Task: estimate the HSE06 on r2SCAN geometries result for an O atom (of a hydroxyl; neighbours Zn at 1.97 Å (which has 4 O), In at 2.20 Å (6 O); H at 0.988 Å; 0.99 Å from the defect) at interstitial H (charge +1; as a hydroxyl; nearest metals Zn at 2.4 Å, In at 2.6 Å, Ga at 2.7 Å, In at 3.1 Å and In at 3.1 Å) in amorphous In-Ga-Zn oxide (In:Ga:Zn = 3:1:1) (remark: such values missed their lab check; a learned potential made the glass).
Answer: quadrupole coupling C_Q of ¹⁷O -4.89 MHz and field-gradient asymmetry η 0.62